Relaxed structures from a DFT study of these cases:
- Si(NCO)4 adsorbed on a full inhibitor layer of aniline (bound by aniline → C6H6N* + ½ H2; 5.4 per nm²) on bare Cu(111)
- the reaction [C6H6N]* + Si(NCO)4 → NCO* + [C6H6N]Si(NCO)3 at a full inhibitor layer of aniline (bound by aniline → C6H6N* + ½ H2; 5.4 per nm²) on bare Cu(111)
- the reaction Si(NCO)4 → Si(NCO)3* + NCO* at a full inhibitor layer of aniline (bound by aniline → C6H6N* + ½ H2; 5.4 per nm²) on bare Cu(111)
- Si(NCO)4 adsorbed on a full inhibitor layer of aniline (bound by aniline → C6H6N* + ½ H2; 5.4 per nm²), less one molecule per cell, on bare Cu(111)
- the reaction [C6H6N]* + Si(NCO)4 → NCO* + [C6H6N]Si(NCO)3 at a full inhibitor layer of aniline (bound by aniline → C6H6N* + ½ H2; 5.4 per nm²), less one molecule per cell, on bare Cu(111)
- the reaction Si(NCO)4 → Si(NCO)3* + NCO* at a full inhibitor layer of aniline (bound by aniline → C6H6N* + ½ H2; 5.4 per nm²), less one molecule per cell, on bare Cu(111)

They can include metastable forms and reference structures, such as a clean host or a free molecule. Learned potentials proposed many of the starting structures, and made any amorphous part.

A slab (C46Cu108H42N11O4Si), relaxed in r2SCAN+rVV10 with the first 54 atoms held:
212
Lattice="13.0813 0 0 -6.5407 11.3288 0 0 0 32.5" pbc="T T F"
Cu 2.907 0 6
Cu 7.267 0 6
Cu 11.628 0 6
Cu 0.727 1.259 6
Cu 5.087 1.259 6
Cu 9.448 1.259 6
Cu -1.454 2.518 6
Cu 2.907 2.518 6
Cu 7.267 2.518 6
Cu 0.727 3.776 6
Cu 5.087 3.776 6
Cu 9.448 3.776 6
Cu -1.454 5.035 6
Cu 2.907 5.035 6
Cu 7.267 5.035 6
Cu -3.634 6.294 6
Cu 0.727 6.294 6
Cu 5.087 6.294 6
Cu -1.454 7.553 6
Cu 2.907 7.553 6
Cu 7.267 7.553 6
Cu -3.634 8.811 6
Cu 0.727 8.811 6
Cu 5.087 8.811 6
Cu -5.814 10.07 6
Cu -1.453 10.07 6
Cu 2.907 10.07 6
Cu 1.454 0 8.056
Cu 5.814 0 8.056
Cu 10.174 0 8.056
Cu -0.727 1.259 8.056
Cu 3.634 1.259 8.056
Cu 7.994 1.259 8.056
Cu 1.454 2.518 8.056
Cu 5.814 2.518 8.056
Cu 10.174 2.518 8.056
Cu -0.727 3.776 8.056
Cu 3.634 3.776 8.056
Cu 7.994 3.776 8.056
Cu -2.907 5.035 8.056
Cu 1.454 5.035 8.056
Cu 5.814 5.035 8.056
Cu -0.727 6.294 8.056
Cu 3.634 6.294 8.056
Cu 7.994 6.294 8.056
Cu -2.907 7.553 8.056
Cu 1.454 7.553 8.056
Cu 5.814 7.553 8.056
Cu -5.087 8.811 8.056
Cu -0.727 8.811 8.056
Cu 3.634 8.811 8.056
Cu -2.907 10.07 8.056
Cu 1.454 10.07 8.056
Cu 5.814 10.07 8.056
Cu 6.541 1.214 10.101
Cu 10.902 1.237 10.103
Cu 2.157 1.295 10.106
Cu -0.025 2.508 10.094
Cu 4.337 2.497 10.097
Cu 8.702 2.522 10.071
Cu 10.902 3.738 10.123
Cu 2.181 3.774 10.129
Cu 6.479 3.751 10.111
Cu 4.321 5 10.135
Cu 8.71 5.03 10.11
Cu 0.002 5.058 10.095
Cu -2.212 6.279 10.1
Cu 2.188 6.308 10.14
Cu 6.555 6.271 10.109
Cu 4.364 7.536 10.077
Cu 8.721 7.546 10.142
Cu -2.182 8.788 10.084
Cu 2.18 8.791 10.094
Cu -4.36 10.031 10.061
Cu -0.021 10.042 10.145
Cu 4.396 10.062 10.095
Cu -2.178 11.294 10.067
Cu 2.151 11.321 10.066
Cu 6.543 11.315 10.082
Cu 0.031 7.546 10.152
Cu 6.537 8.747 10.151
Cu 2.85 0.032 11.988
Cu 2.941 10.147 12.001
Cu 0.742 1.25 12.139
Cu 5.087 1.201 12.051
Cu 9.414 1.273 12.065
Cu 7.252 2.458 12.082
Cu 9.436 3.747 12.126
Cu 0.682 3.766 12.059
Cu 7.24 4.901 12.104
Cu -1.479 5.019 12.103
Cu 5.102 6.226 12.056
Cu -1.423 7.497 12.077
Cu -5.794 10.033 12.064
Cu 7.244 0 12.23
Cu 11.586 2.536 12.227
Cu 5.001 3.71 12.245
Cu 2.821 5.088 12.201
Cu -3.61 6.29 12.209
Cu 3.011 7.606 12.15
Cu -3.62 8.811 12.165
Cu 0.789 8.822 12.21
Cu 5.147 8.807 12.191
Cu -1.517 10.023 12.164
Cu 5.094 11.307 12.166
Cu 2.875 2.471 12.272
Cu 0.713 6.307 12.272
Cu 7.274 7.478 12.275
N -0.708 1.239 13.64
H 6.596 4.892 13.844
N 8.356 6.932 13.846
N 3.963 8.339 13.772
N -2.697 9.659 13.782
N 0.778 10.154 13.807
N 3.824 3.185 13.874
N 1.814 5.889 13.893
H -3.269 10.479 13.986
H 4.875 0.7 14.069
H 2.418 6.673 14.14
H 3.508 9.197 14.079
H 3.314 4.009 14.188
H -0.205 4.124 14.204
H -0.101 9.803 14.186
H 8.92 0.924 14.315
C 7.562 4.689 14.349
H -4.289 7.699 14.352
H -0.872 7.739 14.376
C 8.388 5.795 14.636
H 4.53 5.872 14.728
C -0.271 1.033 14.752
C 4.861 7.995 14.812
H 6.971 2.689 14.884
C 1.66 10.308 14.896
C 9.007 0.115 15.039
C 4.905 1.284 14.991
C 4.335 2.56 15.02
C -2.448 9.067 15.029
C 7.647 3.509 15.1
C 0.277 4.429 15.136
C 1.327 5.354 15.092
H 5.41 10.035 15.141
C 5.06 6.678 15.231
C -1.457 8.099 15.225
C 5.557 9.016 15.474
C 9.242 5.696 15.744
O 0.144 0.813 15.831
H 1.12 8.432 15.789
C 1.716 9.329 15.901
H -3.231 6.545 16.009
H -3.998 10.202 16
C 9.833 0.265 16.149
C 5.512 0.737 16.113
C -3.212 9.464 16.141
H -0.59 11.078 16.063
H 10.436 1.16 16.238
C 8.52 3.426 16.169
C 4.326 3.237 16.251
H -1.045 3.262 16.341
C -0.206 3.948 16.343
H 3.85 4.208 16.315
C 1.881 5.769 16.319
C 5.892 6.403 16.314
H 2.692 6.49 16.316
C 9.297 4.541 16.498
C -1.205 7.591 16.495
C 6.395 8.738 16.538
H 6.025 5.377 16.634
H -0.434 6.842 16.621
H 8.555 2.53 16.774
C 6.562 7.425 16.971
C 2.519 9.494 17.016
H 6.916 9.553 17.028
C 3.314 10.63 17.147
C 5.557 1.448 17.306
C 4.937 2.694 17.369
H 9.953 4.507 17.36
C -2.968 8.939 17.398
C 0.356 4.359 17.549
C 1.406 5.272 17.524
C -1.945 8.013 17.591
H 7.225 7.198 17.798
H 2.544 8.72 17.775
H 3.966 10.745 18.004
H 6.062 1.03 18.167
H -3.576 9.256 18.235
H 4.943 3.261 18.294
H 1.857 5.614 18.449
H -0.03 3.991 18.492
H -1.745 7.614 18.578
O 10.55 2.464 18.701
C 11.398 1.735 19.035
H 1.879 0.692 19.137
N 12.301 1.014 19.344
H 4.154 0.685 19.482
O 4.321 7.896 19.542
C 5.095 8.757 19.676
N 5.924 9.613 19.803
N -4.894 11.289 19.795
C -2.503 11.139 20.111
Si 6.554 11.128 20.214
C -3.787 10.652 20.366
H -0.403 10.874 20.404
C -1.392 10.49 20.626
C -3.935 9.511 21.16
H -4.922 9.103 21.354
C -1.538 9.354 21.415
C -2.815 8.876 21.681
H -0.669 8.849 21.817
N 6.282 11.316 21.878
H -2.947 7.991 22.293
C 0.154 0.317 22.958
O 0.49 0.618 24.031

A slab (C37Cu108H36N7O), relaxed in r2SCAN+rVV10 with the first 54 atoms held:
189
Lattice="13.0813 0 0 -6.5407 11.3288 0 0 0 32.5" pbc="T T F"
Cu 2.907 0 6
Cu 7.267 0 6
Cu 11.628 0 6
Cu 0.727 1.259 6
Cu 5.087 1.259 6
Cu 9.448 1.259 6
Cu -1.454 2.518 6
Cu 2.907 2.518 6
Cu 7.267 2.518 6
Cu 0.727 3.776 6
Cu 5.087 3.776 6
Cu 9.448 3.776 6
Cu -1.454 5.035 6
Cu 2.907 5.035 6
Cu 7.267 5.035 6
Cu -3.634 6.294 6
Cu 0.727 6.294 6
Cu 5.087 6.294 6
Cu -1.454 7.553 6
Cu 2.907 7.553 6
Cu 7.267 7.553 6
Cu -3.634 8.811 6
Cu 0.727 8.811 6
Cu 5.087 8.811 6
Cu -5.814 10.07 6
Cu -1.453 10.07 6
Cu 2.907 10.07 6
Cu 1.454 0 8.056
Cu 5.814 0 8.056
Cu 10.174 0 8.056
Cu -0.727 1.259 8.056
Cu 3.634 1.259 8.056
Cu 7.994 1.259 8.056
Cu 1.454 2.518 8.056
Cu 5.814 2.518 8.056
Cu 10.174 2.518 8.056
Cu -0.727 3.776 8.056
Cu 3.634 3.776 8.056
Cu 7.994 3.776 8.056
Cu -2.907 5.035 8.056
Cu 1.454 5.035 8.056
Cu 5.814 5.035 8.056
Cu -0.727 6.294 8.056
Cu 3.634 6.294 8.056
Cu 7.994 6.294 8.056
Cu -2.907 7.553 8.056
Cu 1.454 7.553 8.056
Cu 5.814 7.553 8.056
Cu -5.087 8.811 8.056
Cu -0.727 8.811 8.056
Cu 3.634 8.811 8.056
Cu -2.907 10.07 8.056
Cu 1.454 10.07 8.056
Cu 5.814 10.07 8.056
Cu 6.543 1.214 10.096
Cu 10.903 1.236 10.101
Cu 2.158 1.291 10.1
Cu -0.025 2.508 10.09
Cu 4.339 2.499 10.092
Cu 8.705 2.522 10.069
Cu 10.903 3.738 10.122
Cu 2.181 3.777 10.125
Cu 6.479 3.752 10.112
Cu 4.321 4.996 10.145
Cu 8.712 5.033 10.112
Cu 0.002 5.061 10.092
Cu -2.213 6.281 10.102
Cu 2.19 6.31 10.143
Cu 6.555 6.274 10.112
Cu 4.364 7.534 10.082
Cu -2.183 8.791 10.089
Cu 2.18 8.788 10.099
Cu -4.359 10.032 10.064
Cu -0.021 10.041 10.144
Cu 4.396 10.057 10.099
Cu -2.178 11.293 10.068
Cu 2.153 11.319 10.064
Cu 6.543 11.313 10.078
Cu -4.358 7.549 10.15
Cu 0.029 7.549 10.152
Cu 6.538 8.747 10.15
Cu 2.851 0.033 11.991
Cu 5.084 1.199 12.042
Cu 2.937 10.141 12.003
Cu 0.741 1.25 12.127
Cu 9.416 1.27 12.061
Cu 7.258 2.459 12.074
Cu 9.438 3.749 12.126
Cu 0.679 3.768 12.054
Cu 7.243 4.904 12.103
Cu -1.483 5.02 12.101
Cu 5.103 6.217 12.062
Cu -1.429 7.503 12.078
Cu -5.791 10.033 12.062
Cu 2.872 2.475 12.24
Cu 11.585 2.532 12.225
Cu 2.813 5.091 12.207
Cu -3.609 6.296 12.219
Cu 3.018 7.617 12.17
Cu -3.617 8.826 12.183
Cu 0.787 8.826 12.22
Cu 5.164 8.796 12.199
Cu -1.511 10.029 12.173
Cu 0.705 11.327 12.216
Cu 5.092 11.296 12.159
Cu 5.011 3.692 12.267
Cu 0.704 6.313 12.259
Cu 7.284 7.478 12.281
N 12.376 1.218 13.625
H 6.597 4.923 13.836
N 4.03 8.302 13.789
N -2.692 9.701 13.795
N 0.783 10.173 13.814
N 3.86 3.133 13.866
N 1.776 5.901 13.889
N 8.362 6.946 13.865
H -3.216 10.552 14.003
H 5.528 0.994 14.094
H 2.364 6.693 14.147
H 3.643 9.183 14.122
H 3.287 3.918 14.173
H -0.172 4.055 14.153
H -0.093 9.839 14.213
H 8.945 0.942 14.251
C 7.555 4.71 14.35
H -4.286 7.714 14.371
H -0.904 7.75 14.376
H 4.294 5.741 14.597
C -0.239 0.932 14.709
C 8.379 5.81 14.658
C 4.832 7.806 14.849
H 6.937 2.716 14.863
C 1.694 10.336 14.877
C 9.056 0.137 14.979
C 5.041 1.306 15.023
C 4.163 2.394 15.023
C -2.457 9.101 15.039
C 7.622 3.524 15.091
C 0.275 4.38 15.096
C 1.28 5.356 15.078
C 4.867 6.451 15.185
C -1.48 8.117 15.229
H 5.583 9.751 15.356
C 5.581 8.701 15.624
O 0.205 0.64 15.757
C 9.216 5.697 15.778
H 1.148 8.492 15.832
C 1.768 9.378 15.902
H -3.977 10.268 16.026
C 9.921 0.297 16.057
H 10.53 1.192 16.114
H -3.258 6.542 16.062
C 5.38 0.653 16.201
C 8.482 3.422 16.168
C -3.207 9.512 16.157
H -0.459 11.156 16.175
C 3.596 2.769 16.25
H -0.991 3.119 16.263
H 2.891 3.59 16.276
C -0.199 3.858 16.289
C 1.786 5.789 16.319
C 5.571 6.015 16.304
H 2.57 6.537 16.336
C 9.261 4.531 16.516
C -1.225 7.607 16.496
H 5.556 4.962 16.562
H -0.467 6.845 16.616
C 6.295 8.263 16.725
H 8.507 2.515 16.757
C 2.614 9.554 16.984
C 6.283 6.916 17.084
C 3.432 10.679 17.069
H 6.863 8.981 17.307
C 4.838 1.059 17.415
C 3.934 2.116 17.425
H 9.914 4.486 17.382
C -2.949 8.995 17.415
C 0.318 4.284 17.509
C 1.314 5.256 17.51
C -1.943 8.05 17.6
H 2.653 8.795 17.758
H 6.839 6.57 17.947
H 4.11 10.805 17.904
H 5.106 0.546 18.329
H -3.532 9.345 18.26
H 3.484 2.443 18.356
H -0.051 3.868 18.438
H 1.732 5.607 18.447
H -1.731 7.65 18.584
